Simulation summary

[rev-vdW-DF2] Ba1 Sn2 in P-3m1, trigonal: volumetric mass density = 5.87 g/cc, signed distance to the hull of all other phases (positive above) = -11 meV atom⁻¹, DOS at EF = 0.04 per eV per atom
[HSE06] Ga2 O1 Y4 in P21/m, monoclinic (remark: without scattering by electrons; metallic, and in good metals electrons carry most of the heat; the lattice part leaves out scattering by electrons, so may be too high): lattice thermal conductivity κa at 300 K (Boltzmann transport, HSE06 hybrid functional) = 2.72 W m-1 K-1, HSE06 phonon thermal conductivity in the b direction at 300 K from Boltzmann transport theory = 2.26 W m-1 K-1, lattice thermal cond. κ_latt ∥ c (T = 300 K, HSE06, Boltzmann eq.) = 3.39 W m-1 K-1, κL,avg (300 K, isotopically pure, BTE, HSE06) = 2.75 W m-1 K-1, HSE06 BTE lattice thermal conductivity κL in the best-conducting direction at 300 K = 3.40 W m-1 K-1